First-principles data

Nb4W3Mo2 (P-3m1) / DFT (PBEsol) / lowest optical-branch frequency at the BZ center (negative for an imaginary mode): 109.2 1/cm
In2GaBSb2As2 (Pmm2), on the lattice of In2GaBSb2P2 / PET-OMAD-S (machine-learned potential) (remark: doubtful: it relaxed to a cell whose proportions differ from the given one's by over 8%) / lowest optical-branch frequency at the BZ center (negative for an imaginary mode): 24.56 1/cm
In$_2$AuAg (P4/mmm, No. 123), external pressure of 10 GPa / MACE-MPA-0 (machine-learned potential) / lowest optical-branch frequency at the BZ center (negative for an imaginary mode): 65.93 1/cm
CoGaLa$_2$O$_6$ (R$\bar{3}$, No. 148), in the La$_2$InGaO$_6$ lattice / HSE06 hybrid DFT / lowest optical-branch frequency at the BZ center (negative for an imaginary mode): -630.7 1/cm
Al$_3$CoPt$_2$ (P4/mmm, No. 123), +1.5% uniaxial strain parallel to [110] / DFT (PBEsol) / lowest optical-branch frequency at the BZ center (negative for an imaginary mode): 50.75 1/cm
CuIr$_2$Mo (I4/mmm, No. 139) / HSE06 hybrid DFT / lowest optical-branch frequency at the BZ center (negative for an imaginary mode): 146.6 1/cm
AuSr$_2$P (Fm$\bar{3}$m, No. 225) / PET-OMAD-S (machine-learned potential) / lowest optical-branch frequency at the BZ center (negative for an imaginary mode): 75.11 1/cm
MoPt2-type Pt$_2$W / EAM (force field) / lowest optical-branch frequency at the BZ center (negative for an imaginary mode): 64.49 1/cm
TiZrHfSe$_6$ (P312, No. 149) / rVV10 / lowest optical-branch frequency at the BZ center (negative for an imaginary mode): 55.81 1/cm
Sn$_2$Ag$_2$Sr$_3$P$_4$ (P$\bar{3}$m1, No. 164) / HSE06 hybrid DFT / lowest optical-branch frequency at the BZ center (negative for an imaginary mode): -80.38 1/cm
AlGa$_2$InN$_2$Sb$_2$ (Pm, No. 6) / PET-MAD-S 1.6 (machine-learned potential) / lowest optical-branch frequency at the BZ center (negative for an imaginary mode): 42.12 1/cm
VPd2Au (P4/mmm) / HISS+SOC / lowest optical-branch frequency at the BZ center (negative for an imaginary mode): 75.74 1/cm
Co2NiGa (F-43m) / HSE06 hybrid DFT / lowest optical-branch frequency at the BZ center (negative for an imaginary mode): 105.8 1/cm
Al$_2$CuTi (P4/mmm, No. 123) / r2SCAN meta-GGA / lowest optical-branch frequency at the BZ center (negative for an imaginary mode): 166.2 1/cm
Ni$_4$ZnZr (F$\bar{4}$3m, No. 216), external pressure of 2.5 GPa / DFT (PBEsol) / lowest optical-branch frequency at the BZ center (negative for an imaginary mode): 91.14 1/cm
Ag2In3 (P-3m1) / vdW-DF2 / lowest optical-branch frequency at the BZ center (negative for an imaginary mode): 25.11 1/cm
WGe$_2$ (I4/mmm, No. 139) / DFT-LDA / lowest optical-branch frequency at the BZ center (negative for an imaginary mode): 173.5 1/cm
C49 HfGe$_2$ / MACE-MPA-0 (machine-learned potential) / lowest optical-branch frequency at the BZ center (negative for an imaginary mode): 76.29 1/cm
Ti3Si4C7 (R3m), -1% biaxial strain in the (10-10) plane / r2SCAN meta-GGA / lowest optical-branch frequency at the BZ center (negative for an imaginary mode): 45.80 1/cm / mean electronic dielectric constant ε$_∞$: 11.05 / static refractive index n(0) averaged over directions: 3.324
ZrFeRhGa (F-43m), +1.5% biaxial strain in the (001) plane / DFT (PBEsol) / lowest optical-branch frequency at the BZ center (negative for an imaginary mode): 180.9 1/cm
SrRuNiO6 (P312) / MACE-MPA-0 (machine-learned potential) / lowest optical-branch frequency at the BZ center (negative for an imaginary mode): -105.3 1/cm
YAlSe3 (R3m) / rVV10 / lowest optical-branch frequency at the BZ center (negative for an imaginary mode): -26.00 1/cm
AlGaSrS$_4$ (P4/nbm, No. 125) / DFT (PBEsol) / lowest optical-branch frequency at the BZ center (negative for an imaginary mode): 58.11 1/cm / mean electronic dielectric constant ε$_∞$: 5.210 / isotropic average of the lattice thermal conductivity tensor at 300 K: 3.743 W/m-K / in-plane (⊥ c) lattice thermal conductivity at 300 K: 2.393 W/m-K / lattice thermal conductivity parallel to c (300 K): 6.441 W/m-K / average κ$_L$ at 300 K (isotopically pure): 3.766 W/m-K